First-principles data

Fm3̄m hafnium oxide (111)/P1̄ In₄Sn₃O₁₂(011̄) heterostructure by r²SCAN+rVV10 with HSE06 band edges → hole barrier from the film into the substrate 0.539 eV, electron barrier from the substrate into the film 3.19 eV
calcium tetrafluoroborate (P4/nnc, tetragonal) by r²SCAN → formation energy -3.45 eV/atom
Fm3̄m copper(100) with a Pm3̄m VIr₃(100) overlayer by r²SCAN+rVV10 → ideal work of separation 4.19 J/m2, shortest film–substrate distance 2.39 angstrom, Φ(film) − Φ(substrate) 0.727 eV
Fm-3m LiF(100) on Pmna PdP2O6(210) by r²SCAN+rVV10 → ideal work of separation 0.252 J/m2, shortest film–substrate distance 2.03 angstrom, dipole potential step across the interface -0.180 eV
Fm3̄m manganese sulfide (100) with a R3̄c alumina(112̄3) overlayer by r²SCAN+rVV10 → ideal work of separation 1.36 J/m2, shortest film–substrate distance 2.11 angstrom, dipole potential step across the interface -1.02 eV
Al on InGaAs2(001) by r²SCAN with HSE06 band edges (remark: this method failed a lab check: a barrier's change between two contacts on one III–V crystal; this method failed a lab check: a barrier's change between two nitrides or other such compounds on Si or Ge) → electron injection barrier -0.134 eV, hole injection barrier 0.653 eV
Fm3̄m strontium chloride (111)/P6₃mc cadmium selenide (101̄0) heterostructure by r²SCAN+rVV10 with HSE06 band edges → hole barrier from the film into the substrate -2.33 eV, electron barrier from the substrate into the film 2.86 eV
titanium trisulfide monolayer supported on niobium carbide (100) by r²SCAN+rVV10 (remark: the sheet didn't stay whole) → energy per unit area to separate the interface into unrelaxed slabs 0.861 J/m2, interlayer distance 2.95 angstrom, contact work function 3.71 eV, ΔE_vac on adding the sheet 1.16 eV